Compound, Symmetry, System, Theory, Remark, Result, experiment
GeSiN2O, P2_1, -1.5% biaxial strain parallel to (100), SevenNet-0 (machine-learned potential), -, strain energy 3.811 meV/atom; mean biaxial stress (tension positive) -3.053 GPa, -
LiH2OBr, Cmcm, -, HSE06@PBE, -, calculated lowest direct band-gap energy E_dir 5.837 eV, -
Mg2Br3I, P3m1, at 2 GPa, vdW-DF-cx, -, volume 27 Å³/atom, -
lanthanum hexaboride, Pm-3m, -, r²SCAN, without LO-TO splitting, highest optical phonon frequency at Γ 1257 cm-1, "highest zone-centre phonon = 1258 cm⁻¹ (single crystal, A1g mode, highest of the Raman-active modes, Raman scattering)"
face-centered cubic aluminum, -, -, LDA, -, bulk modulus B0 84 GPa, bulk modulus = 72.2 GPa (isothermal)
SrCaTi2O6, P4mm, +1.2% biaxial strain parallel to (001), r²SCAN, doubtful, calculated lowest direct band-gap energy E_dir 2.510 eV, -
CoAuSn8, C222, -2% uniaxial deformation along [100], LDA (VWN), -, density of states within about 0.2 eV of the Fermi energy 0.397 states/eV per atom, -
ordered In0.5Ga0.5As, Cm, -0.8% uniaxial deformation along [010], LDA, -, volume 25 Å³/atom, -
Nb3IrSi4, Pm, -, PBEsol, -, formation energy from the elements -0.5 eV atom⁻¹, -
In3GaN4, P-43m, -, LDA, -, volume 14 Å³/atom, -
MoS2, -, "sheet, -2.4% biaxial strain in its plane", HSE06@PBE, -, electron affinity (EA) 3.6 eV, -
CsCaI2Br, Pmmm, -2% biaxial strain in the (001) plane, PBEsol, -, largest Br–ligand distance in the first coordination shell 2.718 Å; strain component in the direction normal to (001) 1.318 %, -